zinc-blende SiC, Si on the C site, 3C polytype, charge +1, spin 1/2, about Cs symmetry, nucleus: C with 4 Si at 1.85 to 1.90 Å, 3.18 Å from the atom with the most spin; r²SCAN on HSE06 geometries; ∫(ρ↑ − ρ↓) dV over the atom's Voronoi cell 0.057 electrons
HfSiO4 (I41/amd), F replacing O complexed with Al replacing Si, charge -1, spin 1/2, about Cs symmetry, nucleus: O with 1 Si at 1.63 Å and 2 Hf at 2.11 to 2.25 Å, 4.35 Å from the atom with the most spin, mean of 2 alike; r²SCAN on HSE06 geometries (remark: this charge is never the stable one; the sign means little, as η is near 1); ¹⁷O nuclear quadrupole coupling e²Qq/h -2.65 MHz
amorphous InGaZnO_x (In/Ga/Zn molar ratio 1/3/2), O atom (bonded to 1 In, 1 Ga and 1 Zn; 3.52 Å from the defect) at an O vacancy holding one H (charge +1; as H on metal; the missing O was bonded to 2 Ga and 1 Zn; nearest metals Ga at 1.8 Å, Ga at 1.9 Å, Zn at 2.2 Å, Ga at 2.9 Å and Zn at 3.4 Å); HSE06 on r²SCAN geometries (remark: such values missed their lab check; a learned potential made the glass); C_Q(¹⁷O) 4.94 MHz
surface-hydroxylated anatase TiO2(001) (4.7 OH_t/nm²), In atom (bonded to 3 C, and to O of the surface) of intact adsorbed InMe3, θ = 0.78 nm⁻²; PBEsol ΔSCF on r²SCAN+rVV10 geometries (remark: its lab check passed, but had no case like this; the real surface's full reconstruction is left out; its calibration, in a metal, may not carry over); binding energy E_b of the indium 3d5/2 level with respect to the vacuum level of the surface without adsorbates (calibrated to one measured line) 449.09 eV